First-principles data

compound & symmetry & case & experiment & theory & remark & result \\
\hline
orthorhombic GeSc4Si2Te & Cmcm, No. 63 & - & - & r2SCAN+rVV10 & - & magnetic moment per atom 0.00 μB per atom \\
monoclinic AsBaCdKS3Sr2 & Pm, No. 6 & - & - & r2SCAN meta-GGA & - & theoretical E_gap 0.99 eV \\
perovskite-type BRh3Y & Pm-3m, No. 221 & (111) surface plane & - & DFT (PBEsol) & - & work function 4.57 eV \\
monoclinic CrO33Ta12 & C2, No. 5 & - & - & r2SCAN meta-GGA & - & compression modulus 191 GPa \\
trigonal GeNi2Te & P3m1, No. 156 & - & - & r2SCAN meta-GGA & - & formation energy -0.23 eV per atom \\
BaNbO3 & P63/mmc & - & - & r2SCAN meta-GGA & - & magnetic moment per atom 0.00 μB per atom \\
orthorhombic Fe2InRe & Cmcm, No. 63 & - & - & r2SCAN meta-GGA & - & theoretical density 10.61 g/cm3; Fermi-level density of states 0.55 per eV per atom \\
orthorhombic RhSn4Y5 & Cmcm, No. 63 & - & - & r2SCAN meta-GGA & - & magnetic moment per atom 0.00 μB per atom \\
tetragonal O10P2Zn5 & I-42d, No. 122 & (001) surface plane & - & r2SCAN+rVV10 & - & surface energy 0.93 J m⁻² \\
orthorhombic strontium metatantalate & Aea2, No. 41 & - & SrTa2O6 (orthorhombic, Pnma): band gap 4.4 eV & HSE06 hybrid DFT & - & theoretical E_gap 6.01 eV \\
orthorhombic As2Ni6P4Sr3 & Immm, No. 71 & (011) surface plane & - & r2SCAN meta-GGA & - & E_ads(H) from r2SCAN 0.06 eV; adsorption energy of CO calculated with the r²SCAN functional -1.24 eV; ΔE(H*) − ΔE(CO*) computed with r2SCAN 1.31 eV \\
tetragonal HgK2Te & P4/mmm, No. 123 & (102) surface plane & - & r2SCAN meta-GGA & perhaps lowered by a distortion & surface energy 0.21 J m⁻² \\
trigonal Ba8LaO27Ta6Zn3 & P-31m, No. 162 & - & - & r2SCAN meta-GGA & - & magnetic moment per atom 0.00 μB per atom \\
orthorhombic AlGeIr2MgRh & Pnma, No. 62 & (001) surface plane & - & r2SCAN meta-GGA & - & surface energy 1.16 J m⁻² \\
orthorhombic gadolinium orthogallate & Pnma, No. 62 & - & - & HSE06 hybrid DFT & - & theoretical minimum direct band gap 5.72 eV; theoretical density 8.14 g/cm3; E_compound − E_competing phases 39 meV/atom \\
Th2SnO5 & P4/nmm & - & - & r2SCAN meta-GGA & - & compression modulus 80 GPa \\
hexagonal C3NbSnYZr2 & P63mc, No. 186 & - & - & r2SCAN meta-GGA & - & theoretical density 6.86 g/cm3; atomization energy per atom 6.81 eV per atom; Fermi-level density of states 0.28 per eV per atom \\
orthorhombic antiperovskite AsCa3N & - & - & - & r2SCAN+rVV10 & - & theoretical density 3.29 g/cm3; E_compound − E_competing phases -139 meV/atom; atomization energy per atom 4.23 eV per atom \\
tetragonal BaCd18Se36Zn17 & I-42m, No. 121 & - & - & HSEsol & - & theoretical density 5.54 g/cm3; E_compound − E_competing phases 32 meV/atom \\
NbP & P63/mmc & - & - & r2SCAN meta-GGA & - & formation energy -1.03 eV per atom \\
rhombohedral AlB6O18ScSr6 & R-3, No. 148 & - & - & r2SCAN meta-GGA & - & formation energy -3.14 eV per atom \\
cubic As3Mn & Im-3, No. 204 & - & - & r2SCAN meta-GGA & - & compression modulus 36 GPa \\
triclinic As4MnNi4O26Re2Te & P-1, No. 2 & - & - & r2SCAN+U+rVV10 & - & modulus of rigidity 61 GPa; Young's modulus 153 GPa \\
rhombohedral AcRbS2 & R-3m, No. 166 & - & - & r2SCAN+rVV10, without spin-orbit coupling, at 300 K & - & conduction-band density of states effective mass 1.40 m_0; m*_DOS,h 6.65 m_0 \\
orthorhombic O6PSbSr2 & Cmc21, No. 36 & - & - & r2SCAN meta-GGA & - & formation energy -2.71 eV per atom \\
hexagonal KNbO2 & P-6m2, No. 187 & - & - & r2SCAN meta-GGA & - & magnetic moment per atom 0.00 μB per atom \\
monoclinic Ce2O4Sr & Cc, No. 9 & - & - & r2SCAN meta-GGA & - & modulus of rigidity 33 GPa; Young's modulus 89 GPa \\
rhombohedral Ga6O14Sr4 & R3, No. 146 & (10-11) surface plane & - & r2SCAN meta-GGA & may be polar & surface energy 1.07 J m⁻² \\
Sc7ThN8 & P4/mmm & - & - & r2SCAN meta-GGA & - & magnetic moment per atom 0.00 μB per atom \\
cubic CaGa4Rh8Sc3 & Pm-3m, No. 221 & - & - & r2SCAN meta-GGA & - & magnetic moment per atom 0.00 μB per atom \\
monoclinic BiK2S2 & P21/c, No. 14 & - & - & r2SCAN+rVV10 & - & theoretical density 3.62 g/cm3; E_compound − E_competing phases 115 meV/atom; atomization energy per atom 3.07 eV per atom \\
hexagonal BaPtSb & P-6m2, No. 187 & - & - & r2SCAN meta-GGA & - & mean atomic volume 29.9 Å³/atom \\